Computed values

| crystal | symmetry | system | theory | remark | result |
|---|---|---|---|---|---|
| rutile SnO₂ | - | Pd substituting for Sn, charge +1, spin 1/2, about C2v symmetry, nucleus: O with 1 Pd at 1.95 Å and 2 Sn at 2.10 Å, 3.9 Å from the atom with the most spin | r2SCAN on HSE06 geometries | - | integrated spin magnetization in the atom's Voronoi volume 0.133 electrons |
| beta-Ga2O3 | C2/m | W on Ga's site, charge 0, spin 3/2, on the Ga site with 6 O at a mean 2.00 Å, about Cs symmetry, nucleus: Ga with 4 O at 1.83 to 1.87 Å, 3.33 Å from the atom with the most spin | r2SCAN on HSE06 geometries | rough, as it's sensitive to the k-mesh; the isotropic part lacks core polarization; in a test radical the isotropic part was over 25% off the all-electron value | isotropic hyperfine parameter a(⁶⁹Ga) 16.0 MHz; axial hyperfine coupling constant b of ⁶⁹Ga (with A∥ = a + 2b) 0.66 MHz |
| clean GaSb(110) | - | reaction AsH3(g) → AsH2* + H* (dissociative adsorption; AsH2 goes to the Ga atom and H to the Sb atom) at two bonded surface atoms (bare Ga and bare Sb), 1.58 nm² cell | r2SCAN+rVV10 | not checked against measurements | pre-reaction adsorption energy, negative when bound -0.63 eV; energy of the product relative to the separated reactants -0.23 eV |
| Re_3 cluster on the clean GaN(10-10) surface | - | minimum-energy piled-up or vertical arrangement | r2SCAN+rVV10 | - | shortest Re-Re bond length in the cluster 2.27 Å; shortest distance to a surface N atom 2.00 Å; sum of the Bader charges of the cluster atoms 0.68 e; ms of the cluster (Hirshfeld, net) 0.9 μ_B; cluster–support adhesion energy, E_adh (gas-phase cluster fixed in the adsorbed geometry as reference, positive for binding) 6.92 eV |